DFT results

DFT-LDA gives wurtzite CrSe (remark: doubtful: it includes the strain energy of another functional's geometry) a ΔE relative to the NiAs-type structure of 232.2 meV per atom. r2SCAN meta-GGA predicts that Sc1 Te1 [P6$_{3}$mc] (remark: doubtful: it includes the strain energy of another functional's geometry) has a ΔE relative to the NiAs-type structure of 458.1 meV per atom. PET-MAD-S 1.6 (machine-learned potential) gives As1 Ga1 a ΔE relative to the NiAs-type structure of -450.1 meV per atom.